Calculations on monoclinic ordered Hg<sub>0.25</sub>Zn<sub>0.75</sub>S (space group Pm) (+2% biaxial strain in the (010) plane) with DFT-PBEsol (remark: without LO-TO splitting) yield a highest phonon wavenumber at q = 0 (without LO–TO splitting) of 328 cm⁻¹.

With SevenNet-0 (machine-learned potential), we obtain for cubic Ni<sub>3</sub>Ga intermetallic (space group Pm-3m) (remark: without LO-TO splitting) a highest phonon wavenumber at q = 0 (without LO–TO splitting) of 247 cm⁻¹.